Simulation summary

With DFT (LDA), we obtain for neutral interstitial hydrogen (H_i) in cubic Sr3AlO (Pm-3m) (supercell of 40 atoms) a density of states within about 0.4 eV of the Fermi energy of 0.632 states/eV per atom. Calculations on a neutral gallium antisite on the antimony site (Ga_Sb) in tetragonal GaB4P4Sb (I-4) (supercell of 40 atoms) with AM05 yield a calculated largest gap near EF of 0.756 eV and a calculated ε(lowest unoccupied) − ε(highest occupied) of 0.000 eV. Calculations on orthorhombic Zn4N2HF (F222) with MS1 yield a calculated band-gap energy of 1.74 eV. Calculations on monoclinic CdC2N2S2 (C2/c) with DFT-r2SCAN yield a G_VRH of 7.09 GPa, a Hill-averaged Young's modulus of 18.46 GPa, a Poisson's ratio (Voigt–Reuss–Hill average) of 0.302, a longitudinal wave velocity of the polycrystalline aggregate of 2.960 km s⁻¹, an aggregate shear-wave velocity VS of 1.575 km s⁻¹ and a Debye temperature from elastic constants of 196.4 K. Calculations on B1 InP with DFT-HSE06 yield a density of states within about 0.4 eV of the Fermi energy of 0.405 states/eV per atom. Calculations on the orthorhombic ordered LaP0.2As0.8 (010) surface (Immm) (6.1 Å thick layer) with DFT-PBEsol yield a workfunction of 3.62 eV. With BLYP, we obtain for the tetragonal Si2C (110) surface (I4_1/amd) (4.6 Å thick layer) an ionization potential (IP) of 4.89 eV. With r²SCAN+rVV10, we obtain for a 2D sheet of monoclinic MnS6F2 (C2/m) (1L) (remark: not the ground state) a largest single-site spin moment (m_max) of 4.379 Bohr magnetons. With SevenNet-0 (machine-learned potential), we obtain for a neutral Co-on-Mn antisite in MnCo2Ga3 (P4/mmm) (24-atom cell, from the pure elements) (remark: doubtful: it relaxed to a cell whose proportions differ from the given one's by over 8%) a defect formation energy of -0.12 eV. Calculations on CsInBr2 (C2/c) with DFT-r2SCAN yield an atomic volume of 42.4 Å^3/atom. Calculations on the monoclinic Au2SnBi2 (010) surface (P2_1/m) (8.6 Å thick layer) with DFT-PBEsol yield a specific surface energy of 0.46 J m⁻². Calculations on monoclinic VB3 (C2/m) with PBEsol+DMFT yield a largest lasting magnetic moment of any d shell in the paramagnetic regime of 0.061 Bohr magnetons, a largest equal-time local magnetic moment of any d shell of 1.740 Bohr magnetons and a quasiparticle mass renormalisation of 1.124. With TASK, we obtain for a neutral vacant tin site (Va_Sn) in monoclinic PdSnSe3 (C2/m) (supercell of 30 atoms) a largest single-site spin moment (m_max) of 0.462 Bohr magnetons. Calculations on monoclinic MgBiS2Br (C2/m) with rMS-RPBEl yield a conduction-band effective mass of 0.43 mₑ. Calculations on Cu substituting for Pd in Nb6VPd (I4/mmm) (1 in 4) with DFT-r2SCAN yield a density of states within about 0.4 eV of the Fermi energy of 1.015 states/eV per atom. Calculations on the half-Heusler ZrIrAs (110) surface (4.3 Å thick layer) with DFT-HSE06 yield a calculated minimum direct energy gap of 0.570 eV. Calculations on the fergusonite GdTaO4 (110) surface (C2/c) (4.8 Å thick layer) with DFT-HSE06 yield an electron affinity (EA) of 1.16 eV. Calculations on CaRuSn (P4/nmm) with DFT-PBEsol (remark: without LO-TO splitting) yield a highest phonon wavenumber at q = 0 (without LO–TO splitting) of 224 1/cm. Calculations on Sc2Ti2Sn2O (I4/mmm) with DFT-PBEsol yield an elastic constant C33 of 204.2 GPa, an elastic constant C44 of 25.29 GPa, a Poisson's ratio (Voigt–Reuss–Hill average) of 0.359, a longitudinal wave velocity of the polycrystalline aggregate of 5.120 km s⁻¹, an aggregate shear-wave velocity VS of 2.404 km s⁻¹ and a Debye temperature from elastic constants of 308.3 K. With DFT-PBEsol, we obtain for BaSrCdAs2 (Cmc21) a conduction-band effective mass of 0.11 mₑ. Calculations on substitutional silicon on the germanium site (Si_Ge) (site 1 of 2) in monoclinic Hf3Ge3N8 (C2) (substitution level 1/6) with WC (remark: doubtful: it includes the strain energy of another functional's geometry) yield a substitution energy E_sub of -2.03 eV. Calculations on NaMnSi2O6 (C2/c) with DD-r²SCANH yield a calculated largest gap near EF of 3.831 eV, a calculated ε(lowest unoccupied) − ε(highest occupied) of 3.831 eV and a largest single-site spin moment (m_max) of 3.783 Bohr magnetons. Calculations on a neutral vacant cadmium site (Va_Cd) (site 3 of 6) in orthorhombic ordered CdSe0.5Te0.5 (Pmm2) (24-atom cell, μi = μi(pure element)) with DFT-HSE06 (remark: doubtful: it includes the strain energy of another functional's geometry) yield a defect formation energy of 2.71 eV. Calculations on substitutional sulfur on the bromine site (S_Br) (next to 2 Tl) in monoclinic Cs2Tl3Br5 (C2/m) (substitution level 1/15) with DD-r²SCANH yield a calculated ε(lowest unoccupied) − ε(highest occupied) of 2.669 eV, a M_tot per cell of 1 Bohr magnetons and a largest single-site spin moment (m_max) of 0.362 Bohr magnetons.